1. gas-phase abstraction Al(CH3CH(CH3)O)(CH3)2 + CF3 → Al(CH3CH(CH3)O)(CH2)(CH3) + CHF3: ωB97M-V//ωB97X-D3(BJ) Eckart tunneling factor at the highest transition state (100 °C) 6, Eckart tunneling factor at the highest transition state (200 °C) 3, Eckart tunneling factor at the highest transition state (300 °C) 2.2, Eckart tunneling factor at the highest transition state (400 °C) 1.8
2. ligand redistribution Rh(CH₂CHCH₂)(CO)₂(g) + GeH₄(g) → RhH(CO)₂(g) + GeH₃CH₂CHCH₂(g): ωB97M-V//ωB97X-D3(BJ) Eckart tunneling factor at the highest transition state (100 °C) 1, Eckart tunneling factor at the highest transition state (200 °C) 1, Eckart tunneling factor at the highest transition state (300 °C) 1, Eckart tunneling factor at the highest transition state (400 °C) 1
3. ligand redistribution Rh(CH₂CHCH₂)₃(g) + GeH₄(g) → RhH(CH₂CHCH₂)₂(g) + GeH₃CH₂CHCH₂(g): ωB97M-V//ωB97X-D3(BJ) Eckart tunneling factor at the highest transition state (100 °C) 1, Eckart tunneling factor at the highest transition state (200 °C) 1, Eckart tunneling factor at the highest transition state (300 °C) 1, Eckart tunneling factor at the highest transition state (400 °C) 1
4. abstraction reaction Sn(CH₃)₄ + CF₃ → Sn(CH₂)(CH₃)₃ + CHF₃ in the gas phase: ωB97M-V//ωB97X-D3(BJ) Eckart tunneling factor at the highest transition state (100 °C) 8.7, Eckart tunneling factor at the highest transition state (200 °C) 3.8, Eckart tunneling factor at the highest transition state (300 °C) 2.5, Eckart tunneling factor at the highest transition state (400 °C) 1.9
5. gas-phase protolysis SiH(CH3)3 + CH3C(O)OH → SiH(CH3)2(OC(CH3)(O)) + CH4: ωB97M-V//ωB97X-D3(BJ) Eckart tunneling factor at the highest transition state (100 °C) 3.3, Eckart tunneling factor at the highest transition state (200 °C) 2, Eckart tunneling factor at the highest transition state (300 °C) 1.6, Eckart tunneling factor at the highest transition state (400 °C) 1.4
6. gas-phase reaction Mo(MeCp)(CO)(NO) + SiF(OH)(OSiH3)2 → MoH(OSiF(OSiH3)2)(MeCp)(CO)(NO), second reactant: a molecular model of a silanol beside a fluoride; surface modeled: silica: ωB97M-V//ωB97X-D3(BJ) Eckart tunneling factor at the highest transition state (100 °C) 1, Eckart tunneling factor at the highest transition state (200 °C) 1, Eckart tunneling factor at the highest transition state (300 °C) 1, Eckart tunneling factor at the highest transition state (400 °C) 1
7. ZrClI₃ + HI → ZrI₄ + HCl (gas-phase protonolysis): ωB97M-V//ωB97X-D3(BJ) Eckart tunneling factor at the highest transition state (100 °C) 1.2, Eckart tunneling factor at the highest transition state (200 °C) 1.1, Eckart tunneling factor at the highest transition state (300 °C) 1.1, Eckart tunneling factor at the highest transition state (400 °C) 1.1
8. vapor-phase reaction of the amidinate Rh(Me-amd)(CO) with H₂S yielding RhH(Me-amd)(SH)(CO), Me-amd: N,N'-dimethylacetamidinate: ωB97M-V//ωB97X-D3(BJ) Eckart tunneling factor at the highest transition state (100 °C) 1, Eckart tunneling factor at the highest transition state (200 °C) 1, Eckart tunneling factor at the highest transition state (300 °C) 1, Eckart tunneling factor at the highest transition state (400 °C) 1